DFT results

Q: What does HSE06@PBE give for the (11-20) GaAl2PAs2 surface in P3m1 (slab thickness = 5.9 Å)?
A: The theoretical band gap is 1.0 eV.